First-principles data

## KUNbO₆ in Pnma, #62
r2SCAN meta-GGA results
quadrupole coupling size (Nb): 21.6 MHz
highest NQR line (Nb): 3.46 MHz

## C₂₄H₃₄N₄NiS₄ in P1̄, #2
r²SCAN+rVV10 results
electrons per atom (filled shells, N 2p): 3.0
band centre from the valence band top (filled shells, N 2p): -5.05 eV
electrons per atom (filled shells, H 1s): 0.7
band centre from the valence band top (filled shells, H 1s): -6.12 eV
electrons per atom (filled shells, Ni 3d): 8.8
band centre from the valence band top (filled shells, Ni 3d): -1.01 eV

## CsNp₂Se₆ in C2/m, #12
r²SCAN+rVV10 results
band centre from the Fermi level (filled shells, Se 4p): -2.89 eV

## K₂NaUTe₄ in P2/m, #10
r²SCAN+rVV10 results
energy of formation: -1.09 eV/atom

## CsCoF4 in P-1
r²SCAN+U results
mean Bader basin volume (Cs): 35.3 Å³
mean Bader basin volume (Co): 7.3 Å³
mean Bader basin volume (F): 15.3 Å³

## Sc₂MgZr in P4mm, #99
r2SCAN meta-GGA results
resistivity times mean free path along worst axis: 945 ×10⁻¹⁶ Ω m²

## GdPdIn₂ in Cmcm, #63
r2SCAN meta-GGA results
field gradient Vzz (Gd): 9.26 ×10²¹ V/m²
field gradient's asymmetry (Gd): 0.73
quadrupole coupling size (Gd): 284 MHz
highest NQR line (Gd): 154 MHz
field gradient Vzz (Pd): -3.96 ×10²¹ V/m²
field gradient's asymmetry (Pd): 0.08

## Y₃Pd₇Si₄ in C2/m, #12
r2SCAN meta-GGA results
unscreened plasma energy of free electrons: 2.80 eV
least unscreened plasma energy over polarisations: 2.31 eV
lowest plasmon: 15.68 eV
plasmonic quality −ε1/ε2 at 633 nm: 0.04
sunlight absorbed by an opaque piece: 44 %
daylight through a 10 nm film: 28 %